Calculated properties

Crystal	Space group	System	Theory	Electronic DOS in a window of about ±0.4 eV centered on the Fermi energy [states/eV per atom]
fluorite-type platinum dialuminide	-	Vac_{Al}^{0} center, 48-site supercell	DFT-PBEsol	0.388
MoW2N3	R32	P substituting for N, 1 in 12	DFT (r2SCAN)	0.482